Crystal; Functional; Result
TaC on 2.5 nm HfO2 and 0.5 nm SiO2, cap plane with 1 Al, oxygen plane with 3 N; VASP (PBE); "threshold voltage -0.396 V; log10 of the gate leakage -2.55 A/cm²; effective work function 3.81 eV"
TiN electrode on 2.75-nm-thick HfO2 and 0.4-nm-thick SiO2 with 2 Al and 1 Sc atoms in the capping plane plus 3 oxygen-plane and 4 contact-plane vacancies; our DFT code (r2SCAN); "threshold voltage 0.959 V; log10 of the gate leakage -13.5 A/cm²; channel charge 3.96e-05 10¹²/cm²; effective work function 5.16 eV"